DFT results

r2SCAN+U run on Tl3CuF6 in I4/mmm finished: electrons per atom (filled shells, F 2p) = 5.6, band centre from the valence band top (filled shells, F 2p) = -4.42 eV
r2SCAN run on FeCoIr₂ in I-4m2, tetragonal finished: electrons per atom (filled shells, Fe 3d) = 6.6, band centre from the Fermi level (filled shells, Fe 3d) = -3.28 eV, electrons per atom (filled shells, Co 3d) = 7.7, band centre from the Fermi level (filled shells, Co 3d) = -2.48 eV, electrons per atom (filled shells, Ir 5d) = 8.0, band centre from the Fermi level (filled shells, Ir 5d) = -3.72 eV
r2SCAN+rVV10 run on Rb₂LiRhCl₆ in P-3m1, trigonal finished: electrons per atom (filled shells, Rb 4p) = 6.0, band centre from the valence band top (filled shells, Rb 4p) = -9.45 eV, electrons per atom (filled shells, Rh 4d) = 7.6, band centre from the valence band top (filled shells, Rh 4d) = -2.06 eV, electrons per atom (filled shells, Cl 3p) = 5.5, band centre from the valence band top (filled shells, Cl 3p) = -2.46 eV
r2SCAN run on Mn₄As₃P in Pmm2, orthorhombic finished: electrons per atom (filled shells, Mn 3d) = 5.5, band centre from the Fermi level (filled shells, Mn 3d) = -3.42 eV, electrons per atom (filled shells, As 4s) = 1.8, band centre from the Fermi level (filled shells, As 4s) = -11.56 eV, electrons per atom (filled shells, As 4p) = 3.9, band centre from the Fermi level (filled shells, As 4p) = -3.73 eV
r2SCAN+rVV10 run on C₉H₁₈N₂O₃S in P2₁, monoclinic finished: electrons per atom (filled shells, N 2p) = 3.9, band centre from the valence band top (filled shells, N 2p) = -4.52 eV, electrons per atom (filled shells, S 3p) = 1.6, band centre from the valence band top (filled shells, S 3p) = -6.70 eV
r2SCAN+rVV10 run on indium monofluoride (InF) in Aem2, orthorhombic finished: electrons per atom (filled shells, In 5s) = 1.5, band centre from the valence band top (filled shells, In 5s) = -2.59 eV, electrons per atom (filled shells, In 5p) = 0.8, band centre from the valence band top (filled shells, In 5p) = -3.80 eV, electrons per atom (filled shells, F 2p) = 5.6, band centre from the valence band top (filled shells, F 2p) = -5.21 eV
r2SCAN run on PdAg₄Au₅ in P4/mmm, tetragonal finished: electrons per atom (filled shells, Pd 4d) = 9.5, band centre from the Fermi level (filled shells, Pd 4d) = -2.13 eV, electrons per atom (filled shells, Ag 4d) = 9.9, band centre from the Fermi level (filled shells, Ag 4d) = -4.62 eV, electrons per atom (filled shells, Au 5d) = 9.8, band centre from the Fermi level (filled shells, Au 5d) = -4.28 eV
r2SCAN+U+rVV10 run on copper(II) hexafluoroantimonate (CuSb₂F₁₂) in P-1, triclinic finished: electrons per atom (filled shells, F 2p) = 5.6, band centre from the valence band top (filled shells, F 2p) = -2.22 eV
r2SCAN run on Ba₅Sc₆O₁₄ in Cmc2₁, orthorhombic finished: electrons per atom (filled shells, Ba 5p) = 6.0, band centre from the valence band top (filled shells, Ba 5p) = -10.34 eV, electrons per atom (filled shells, Sc 3d) = 1.3, band centre from the valence band top (filled shells, Sc 3d) = -1.61 eV, electrons per atom (filled shells, O 2p) = 5.1, band centre from the valence band top (filled shells, O 2p) = -1.23 eV
r2SCAN run on CeCuOS in P4/nmm finished: electrons per atom (filled shells, Ce 5d) = 1.3, band centre from the valence band top (filled shells, Ce 5d) = -5.33 eV, electrons per atom (filled shells, Ce 4f) = 1.2, band centre from the valence band top (filled shells, Ce 4f) = -0.67 eV, electrons per atom (filled shells, Cu 3d) = 9.8, band centre from the valence band top (filled shells, Cu 3d) = -3.40 eV
r2SCAN run on Co₃Si₄ in Pnma, orthorhombic finished: electrons per atom (filled shells, Co 3d) = 8.1, band centre from the Fermi level (filled shells, Co 3d) = -2.30 eV, electrons per atom (filled shells, Si 3p) = 2.8, band centre from the Fermi level (filled shells, Si 3p) = -4.84 eV
r2SCAN run on Zr₃Cu in Imm2, orthorhombic finished: electrons per atom (filled shells, Zr 4d) = 3.2, band centre from the Fermi level (filled shells, Zr 4d) = -1.56 eV, electrons per atom (filled shells, Cu 3d) = 9.6, band centre from the Fermi level (filled shells, Cu 3d) = -3.54 eV
r2SCAN+U run on Tl₂MoF₅ in C2/c, monoclinic finished: electrons per atom (filled shells, Tl 6s) = 1.8, band centre from the valence band top (filled shells, Tl 6s) = -3.20 eV, electrons per atom (filled shells, Tl 6p) = 0.5, band centre from the valence band top (filled shells, Tl 6p) = -4.22 eV, electrons per atom (filled shells, Mo 4d) = 3.9, band centre from the valence band top (filled shells, Mo 4d) = -2.49 eV
r2SCAN+U run on Ni3OF5 in P1 finished: electrons per atom (filled shells, Ni 3d) = 8.1, band centre from the valence band top (filled shells, Ni 3d) = -2.39 eV, electrons per atom (filled shells, O 2p) = 4.8, band centre from the valence band top (filled shells, O 2p) = -3.00 eV, electrons per atom (filled shells, F 2p) = 5.7, band centre from the valence band top (filled shells, F 2p) = -3.76 eV
r2SCAN+U run on CsAlVF₆ in Imma, orthorhombic finished: electrons per atom (filled shells, F 2p) = 5.7, band centre from the valence band top (filled shells, F 2p) = -6.94 eV
r2SCAN run on Sc₄Rh₂Cu in R-3m, rhombohedral finished: electrons per atom (filled shells, Sc 3d) = 1.8, band centre from the Fermi level (filled shells, Sc 3d) = -2.07 eV, electrons per atom (filled shells, Rh 4d) = 8.5, band centre from the Fermi level (filled shells, Rh 4d) = -2.89 eV, electrons per atom (filled shells, Cu 3d) = 9.7, band centre from the Fermi level (filled shells, Cu 3d) = -3.51 eV
r2SCAN+rVV10 run on K₂NiVS₄ in Fddd, orthorhombic finished: electrons per atom (filled shells, K 3p) = 6.0, band centre from the valence band top (filled shells, K 3p) = -14.03 eV, electrons per atom (filled shells, Ni 3d) = 8.6, band centre from the valence band top (filled shells, Ni 3d) = -2.14 eV, electrons per atom (filled shells, V 3d) = 3.8, band centre from the valence band top (filled shells, V 3d) = -3.00 eV
r2SCAN run on Hf2Ag3 in P4/nmm finished: electrons per atom (filled shells, Hf 5d) = 3.1, band centre from the Fermi level (filled shells, Hf 5d) = -2.10 eV, electrons per atom (filled shells, Ag 4d) = 9.7, band centre from the Fermi level (filled shells, Ag 4d) = -5.59 eV
r2SCAN run on Hf₅Mn₄Ni in P4/mmm, tetragonal finished: electrons per atom (filled shells, Hf 5d) = 3.2, band centre from the Fermi level (filled shells, Hf 5d) = -2.17 eV, electrons per atom (filled shells, Mn 3d) = 5.8, band centre from the Fermi level (filled shells, Mn 3d) = -1.90 eV, electrons per atom (filled shells, Ni 3d) = 8.8, band centre from the Fermi level (filled shells, Ni 3d) = -2.43 eV
r2SCAN run on La₄Pt₃Au₅ in Pm, monoclinic finished: electrons per atom (filled shells, Au 5d) = 9.6, band centre from the Fermi level (filled shells, Au 5d) = -4.61 eV
r2SCAN run on Pd2PtCu2Au2 in C2/m finished: electrons per atom (filled shells, Pd 4d) = 9.4, band centre from the Fermi level (filled shells, Pd 4d) = -2.59 eV, electrons per atom (filled shells, Pt 5d) = 9.1, band centre from the Fermi level (filled shells, Pt 5d) = -2.78 eV, electrons per atom (filled shells, Cu 3d) = 9.8, band centre from the Fermi level (filled shells, Cu 3d) = -2.19 eV
r2SCAN+rVV10 run on C₁₉H₁₈O in Cc, monoclinic finished: electrons per atom (filled shells, C 2p) = 2.9, band centre from the valence band top (filled shells, C 2p) = -4.35 eV, electrons per atom (filled shells, H 1s) = 0.7, band centre from the valence band top (filled shells, H 1s) = -5.48 eV, electrons per atom (filled shells, O 2p) = 4.6, band centre from the valence band top (filled shells, O 2p) = -3.74 eV
r2SCAN run on In3Sn2 in R-3m finished: electrons per atom (filled shells, In 5s) = 1.3, band centre from the Fermi level (filled shells, In 5s) = -4.41 eV, electrons per atom (filled shells, In 5p) = 1.7, band centre from the Fermi level (filled shells, In 5p) = -3.69 eV, electrons per atom (filled shells, Sn 5s) = 1.7, band centre from the Fermi level (filled shells, Sn 5s) = -6.45 eV
r2SCAN run on Sc₆Ni₁₆Ge₇ in Fm-3m, cubic finished: electrons per atom (filled shells, Sc 3d) = 1.9, band centre from the Fermi level (filled shells, Sc 3d) = -2.21 eV, electrons per atom (filled shells, Ni 3d) = 8.9, band centre from the Fermi level (filled shells, Ni 3d) = -2.10 eV, electrons per atom (filled shells, Ge 4s) = 1.4, band centre from the Fermi level (filled shells, Ge 4s) = -9.98 eV